LDA run on HfO3 (space group R-3m) finished: calculated band gap = 0.0 eV
HSE run on monoclinic AgLiPb2S3 (space group Cm, #8), lattice parameters set to NaLiPb2S3 values finished: calculated band gap = 1.6 eV
HSE run on orthorhombic BeCdHgS3 (space group Imm2, #44) finished: calculated band gap = 1.9 eV
GGA-PBEsol run on N-Nb2O5 (space group C2/m), -1.2% biaxial strain in the (001) plane finished: calculated band gap = 1.7 eV [experiment: unstrained Nb2O5 (phase not stated): band gap = 3.4 eV (approximate)]
GGA-PBEsol run on Zr6In2N (space group P4/mmm), +1% uniaxial strain along [110], other dimensions held finished: calculated band gap = 0.0 eV
HSE run on tetragonal LaRh2ScTe2 (space group P-4m2, #115) finished: calculated band gap = 0.9 eV
GGA-PBEsol run on orthorhombic NiRh5 (space group Cmmm, #65), lattice parameters set to Rh5Pt values finished: calculated band gap = 0.0 eV
HSE run on HgS (space group P3m1) finished: calculated band gap = 0.4 eV [experiment: HgS (α (trigonal)): band gap = 2.0 eV]
HSE run on rhombohedral AsGa5N3P (space group R3m, #160) finished: calculated band gap = 0.0 eV
GGA-PBEsol run on NaLi2AcP2 (space group P-3m1) finished: calculated band gap = 0.8 eV
PBEsol+DMFT run on tetragonal Mn2NiZn3 (space group P4/mmm, #123) finished: calculated band gap = 0.0 eV
LDA run on BiGeScTe4, free-standing 2D crystal finished: calculated band gap = 0.9 eV
HSE06+D3(BJ) run on C4H6O2Te2 (space group P-1) finished: calculated band gap = 1.8 eV
TM run on monoclinic RbRuS2 (space group C2/c, #15), at 6 GPa finished: calculated band gap = 0.0 eV
CAM-B3LYP run on cubic CoOP (space group P2_13, #198) finished: calculated band gap = 6.0 eV
GGA-PBEsol run on NaCl-type gallium telluride, uniaxial [110] strain of +1% finished: calculated band gap = 0.0 eV [experiment: unstrained GaTe (layered, C2/m): band gap = 1.66 eV (300 K)]